Simulation summary

compound & symmetry & theory & remark & mixing energy relative to KZn₄AsO₃ and KMg₄AsO₃ in the P-6m2 structure [meV/atom] \\
\hline
KMgZn₃AsO₃ & Amm2, #38 & DFT-PBE & doubtful: the cell and its end members may not have kept one structure & 5.840 \\